Computed values

Within GGA-PBEsol, Hf₃NbCN₃ in I4mm, #107 is found to have a resistivity at 300 K of 20.4 μΩ cm.